Simulation summary

PBE0-D3(BJ)/SMD//B3LYP-D4 gives cleavage of the Si–C bond in Si(OSiH3)3-CH3, a molecular model of low-k organosilicate glass, by aqueous HF (3 extra explicit H2O, [etchant] = 1 M, direct route, no adduct) (remark: this method missed its lab check; the change with temperature is unreliable) a log10 of the Eyring rate constant per bond (s⁻¹) at 80 °C and 1 M etchant of -14.8.
r2SCAN + T-matrix and Boltzmann transport gives the Si_Be defect in wurtzite BeO (P63mc, hexagonal) (neutral defects, 1 × 10²⁰ cm⁻³, directionally averaged) (remark: this method missed its lab check) a 300 K lattice thermal conductivity with phonon MFPs boundary-limited to 20 nm of 39.3 W/m-K, a 300 K lattice thermal conductivity with phonon MFPs boundary-limited to 100 nm of 74.3 W/m-K and a 300 K lattice thermal conductivity with phonon MFPs boundary-limited to 1000 nm of 103 W/m-K.
PBE0-D3(BJ)//ωB97X-D3(BJ) gives gaseous BaF (name: barium monofluoride) (remark: not checked against measurements) a vertical IP of 4.84 eV, an adiabatic ionization potential of 4.79 eV, an EA_v of 0.73 eV, an adiabatic electron affinity EA_ad of 0.74 eV and a VDE (anion) of 0.77 eV.
optB88-vdW//rev-vdW-DF2 gives Ni(Me-amd)2 adsorbed on Ni(111) (Me-amd: N,N'-dimethylacetamidinate) (remark: the same calculation in rev-vdW-DF2 missed its lab check on binding energies) an adsorption free energy in the harmonic approximation at 200 °C and 10 Pa of -1.40 eV, an adsorption free energy in the harmonic approximation at 300 °C and 10 Pa of -0.99 eV and an adsorption free energy in the harmonic approximation at 400 °C and 10 Pa of -0.58 eV.
r2SCAN+rVV10 gives the etch step *RhCl + *Cl → RhCl2(g) (the Rh is an adatom, and takes Cl from the terrace) on Rh(111) with 6.0 Cl/nm² on the terrace (periodic surface cell, 0.99 nm² in area) (remark: not checked against measurements; another form of the site takes a further ligand with no barrier; other bonds change too; r2SCAN+rVV10's magnetism here may be an artefact) an activation energy from the initial state of 0.86 eV.
B2GP-PLYP-D3(BJ)//ωB97X-D3(BJ) predicts that the gas-phase dissociative ionization e⁻ + MgMe → Mg + CH3⁺ + 2 e⁻ (remark: not checked against measurements) has a thermochemical onset at 0 K of 10.81 eV.
DFT (r2SCAN) gives an In atom (bonded to 6 O at 2.06 to 2.33 Å) in amorphous InGaZnO4 (defect-free, quenched sample 8) (remark: such values missed their lab check, which had only other elements; a learned potential made the glass) a QCC C_Q for In-115 of -243 MHz and a quadrupolar asymmetry parameter η_Q of 0.77.
PBEsol + non-self-consistent spin-orbit coupling on rescaled r2SCAN geometries gives a freestanding nanowire (growth direction [100], diameter 1.52 nm) of cubic Nb (Im-3m, cubic) (longitudinal transport at 300 K, 33 atoms per period) (remark: not checked against measurements; functionals differ widely on its moments; its moments gain little, and may vanish with more k-points; the k-mesh may miscount a channel) a G_ball (ΔE_F = -0.2 eV) of 27.6 G₀, a G_ball (ΔE_F = -0.1 eV) of 24.7 G₀, a G_ball (ΔE_F = +0.1 eV) of 22.7 G₀ and a G_ball (ΔE_F = +0.2 eV) of 23.0 G₀.
r2SCAN-D4//ωB97X-D3(BJ) predicts that the gas-phase dissociative ionization e⁻ + ZnMe(NHtBu) → Zn(NHtBu) + CH3⁺ + 2 e⁻ (remark: not checked against measurements) has a thermochemical onset at 0 K of 13.17 eV.
transition-state theory on optB88-vdW//r2SCAN+rVV10 gives the reaction Mo(PhEt)2 → Mo(PhEt)* + PhEt* (Mo(PhEt)2 = bis(ethylbenzene)molybdenum) at a full inhibitor layer of acetylacetone (enol) (bound by Hacac → C5H7O2* + ½ H2; 3.4 per nm²), less one molecule per cell, on TiN(100) (clean surface) (1.78 nm² supercell, gas pressure 10 Pa) (remark: not checked against measurements; from a constrained structure, not a true saddle; its electronic state is in doubt; with estimated vibrations) a base-10 logarithm of the unimolecular rate constant from the adsorbed state in s⁻¹ at 250 °C of -38.9.
HSE06 on r2SCAN geometries predicts that an O atom (bonded to 3 In and 1 Ga at 1.88 to 2.25 Å) in In-Ga-O in the amorphous phase (In:Ga at. ratio 3:1) (melt-quench model no. 3, without defects) (remark: such values missed their lab check; a learned potential made the glass) has a ¹⁷O C_Q of 1.41 MHz.
DFT (r2SCAN) predicts that La2MgNi2 (P4/mbm) (r2SCAN structure) has an areal ballistic conductance for transport normal to the (001) plane of 0.474 ×10¹⁵ S/m², an areal ballistic conductance for transport normal to the (100) plane of 0.391 ×10¹⁵ S/m², an areal ballistic conductance for transport normal to the (110) plane of 0.390 ×10¹⁵ S/m², an areal ballistic conductance for transport normal to the (101) plane of 0.475 ×10¹⁵ S/m² and an areal ballistic conductance for transport normal to the (111) plane of 0.467 ×10¹⁵ S/m².
harmonic transition-state theory on rev-vdW-DF2 gives the surface reaction CH3C(C)C(CH2)CH3(ads) + O(ads) → CH3C(CH2)C(C)CH2(ads) + OH(ads) on Ru(10-15) (remark: this method missed its lab check on barriers) a log10 of the forward rate coefficient in s⁻¹ per surface site at 200 °C, for unit coverages of the reactants of -0.5, a log10 of the forward rate coefficient in s⁻¹ per surface site at 300 °C, for unit coverages of the reactants of 1.8, a log10 of the forward rate coefficient in s⁻¹ per surface site at 400 °C, for unit coverages of the reactants of 3.4 and a lg(k_rev/s⁻¹) at 300 °C, site-normalised, unit coverages of 1.3.
RPBE//rev-vdW-DF2 gives PH adsorbed at the Ru/Si-terminated (110) face of CsCl-type RuSi (remark: the same calculation in rev-vdW-DF2 missed its lab check) an E_form using PH3 gas and H2 gas as references of -0.37 eV.
HSE06 on r2SCAN geometries predicts that a Ga atom (bonded to 5 O; to 6 O without the defect; 3.66 Å from the defect) at an O vacancy holding one H (charge +1; as H on metal; the missing O was bonded to 1 In and 2 Ga; nearest metals Ga at 2.1 Å, Ga at 2.4 Å, In at 2.7 Å, Zn at 3.2 Å and Zn at 3.2 Å) in amorphous InGaZnO_x (In/Ga/Zn molar ratio 2/1/2) (remark: such values missed their lab check; a learned potential made the glass) has a ⁷¹Ga quadrupole coupling constant (C_Q) of -13.8 MHz.
r2SCAN + Boltzmann transport with a constant mean free path predicts that cubic LiIrGa2 (Fm-3m, cubic) (r2SCAN-relaxed structure) (remark: this method missed its lab check) has an ordinary low-field Hall coefficient R_H at 295 K (negative for electrons) of 0.400 ×10⁻¹⁰ m³/C.
LAK on r2SCAN geometries predicts that an In atom (bonded to 5 O; to 6 O without the defect; 3.40 Å from the defect) at an O vacancy holding one H (charge -1; as H on metal; the missing O was bonded to 2 In and 1 Ga; nearest metals In at 1.4 Å, In at 1.9 Å, Ga at 2.2 Å, In at 3.4 Å and In at 3.4 Å) in In-Ga-O in the amorphous phase (In:Ga at. ratio 2:1) (remark: such values missed their lab check, which had only other elements; a learned potential made the glass; metals trap two of the electrons, and in HSE06 such forms are almost never as stable as charge +1) has a QCC C_Q for In-115 of -259 MHz.
PBEsol on HSE06 geometries predicts that the Cu_Al defect in corundum (Al2O3) (charge -1, spin 1/2, about C1 symmetry, nucleus: Cu with 6 O at 1.92 to 2.16 Å, part of the defect and with the most spin) has an atomic spin population (Voronoi partitioning) of 0.634 electrons.
r2SCAN + Boltzmann transport with a constant mean free path gives tetragonal LiGe (I41/amd, tetragonal) (r2SCAN-relaxed structure) (remark: this method missed its lab check) a Hall carrier density at 295 K from the absolute value of the average Hall coefficient of 1.49 ×10²² cm⁻³ and a Hall mobility per nm of mean free path at 295 K of 2.29 cm² V⁻¹ s⁻¹.
DFT (r2SCAN) gives an O atom (bonded to 4 In; 2.65 Å from the defect) at an O vacancy holding two H (charge +2; as one H on metal and a hydroxyl; the missing O was bonded to 3 In and 1 Ga; nearest metals In at 2.2 Å, In at 2.2 Å, In at 2.3 Å, Ga at 2.4 Å and In at 3.1 Å) in amorphous InGaZnO_x (In/Ga/Zn molar ratio 4/1/1) (remark: not checked against measurements; a learned potential made the glass; without the cell's charged background, about 0.2 eV higher per unit of positive charge; with the core hole its sign may differ) an initial-state O 1s core-level binding energy shift relative to the O average in the defect-free film of 0.19 eV and an O 1s BE shift (initial state only, same atom, defective minus pristine) of 0.47 eV.
r2SCAN with semicore states gives an In atom (bonded to 6 O at 2.11 to 2.40 Å) in In-Zn-O in the amorphous phase (In:Zn at. ratio 1:3) (melt-quench model no. 2, without defects) (remark: such values missed their lab check, which had only other elements; a learned potential made the glass) a QCC C_Q for In-115 of -211 MHz.
RPBE predicts that P substituting for Ni at the Σ3 (112)[1-10] symmetric tilt grain boundary in CsCl-type NiAl (1.24 solute atoms per nm²) (remark: not checked against measurements) has a segregation energy relative to the equivalent site in bulk NiAl (negative if bound), most stable site of -0.69 eV.
r2SCAN+rVV10 with HSE06 band edges gives the B_i defect in hexagonal MoTe2 (μ_i = μ_i(pure element) for every species) (remark: a lower state may be missing; not checked against measurements) a defect formation enthalpy with the Fermi energy at midgap of 1.30 eV and an energetically most favorable charge state, Fermi level halfway between VBM and CBM of 1 e.
DFT (LDA) gives α-PbO2-type TiO2 with 2 Y for Ti and 1 O vacancy in 12 formula units (lowest arrangement found, stress-free) (remark: the same calculation in r2SCAN+rVV10 missed its lab check; the rutile cell can't hold a distortion that may lower it; the α-PbO2-type cell is partly reconstructed; these methods wrongly put other TiO2 phases below rutile; the α-PbO2-type cell's phonons weren't tested) an energy relative to rutile of -86.1 meV per formula unit.